Computed values

* a free-standing (011) film of 8 cation layers cut from polar orthorhombic (Pca21) Hf0.5Zr0.5O2, polar axis c, Hf and Zr in alternate planes, with 4 H2O taken up on each face and 1 × (H⁺ taken off on the positive face and H⁺ added on the negative face) per 37 Å² cell: r2SCAN+rVV10 (remark: not checked against measurements) ⟨d_M–O⟩ for μ_3-O at the negative polar surface 2.10 Å, avg. O Bader charge (bound to 3 cations, negative polar face) -1.31 e, average M–OH bond length for OH attached to 1 metal center at the P− surface 2.09 Å, mean q_Bader of OH bound to 1 cation (P− surface) -0.68 e, avg. OH–cation bond length (CN 2, negative polar face) 2.21 Å, average Bader charge q_B of OH bridging 2 cations on the negatively polarised face -0.71 e